DFT results

GFN1-xTB (tight binding) predicts that hexagonal WS₂ (P6₃/mmc) (uniaxially strained by +3% along [11-20]) has an energy difference ΔE with respect to the unstrained lattice of 8.525 meV per atom and an axial stress under uniaxial loading (tensile positive) of 5.142 GPa.

r2SCAN gives trigonal AlNbHfC (P3m1) a calculated energy band gap of 0.00 eV.

AM05 predicts that trigonal CrHfSb₂ (P-3m1) (remark: not the ground state; doubtful: it includes the strain energy of another functional's geometry) has a formation energy per atom of -0.17 eV per atom.

PBE gives tetragonal Ti₂AgLaO₆ (P4/mmm) (+1.2% equibiaxial strain in (001)) (remark: doubtful) an average electron effective mass of 0.67 m₀.

PBE predicts that tetragonal Al₈Cr₄Lu (I4/mmm) has an a-axis lattice constant of 8.881 Å and a cell parameter along the c axis of 5.051 Å.

PBEsol gives CoMn (R-3m) (remark: doubtful) a density of states N(E) averaged over approximately EF ± 0.2 eV of 1.625 states/eV per atom, a spin polarisation in the vicinity of the Fermi level of -4.94 % and a largest on-site spin moment of 0.289 μ_B.

B3LYP predicts that SnSi4C5 (P3m1) (+0.5% biaxial strain in the (11-20) plane) has a calculated energy band gap of 2.09 eV.

PBE gives Hf3NbO8 (Pmm2) (-0.75% uniaxial strain along [001]) a distance from niobium to the furthest atom in its first coordination sphere of 2.045 Å and an average transverse strain of 0.074 %.

HSEsol predicts that trigonal AlInCu₂O₄ (P-3m1) (under biaxial strain of +2% in the (10-10) plane, other dimensions fixed) (remark: doubtful: the step to a band edge, which was taken from another method's bands, may not hold here) has a calculated energy band gap of 1.87 eV.

r2SCAN predicts that orthorhombic NiPtFe₂ (Cmmm) (+3% equibiaxial strain in (010)) has a magnetization M of 1.78 μB per atom.

GFN1-xTB (tight binding) gives trigonal AlB₃N₂P₂ (P3m1) (under 1.5 GPa pressure) a volume of 10.0 Å³ per atom.

PBE+U predicts that tetragonal Co₄EuBe₄ (P4₂/nmc) has a volume of 11.7 Å³ per atom.